Simulation summary

## Au6Sn2Si [P21/c]
r²SCAN results
average volume per atom: 20.2 Å3/atom

## Pt5SnGe [P4/mmm]
r²SCAN results
average volume per atom: 16.4 Å3/atom